Calculated properties

PBEsol on HSE06 geometries gives O on N's site next to O on N's site in h-BN (P63/mmc) (at the measured lattice, charge -1, spin 1/2, about C1 symmetry) a N↑ − N↓ summed over all B atoms of 0.82 electrons, a N↑ − N↓ summed over all N atoms of 0.09 electrons and a N↑ − N↓ summed over all O atoms of 0.08 electrons.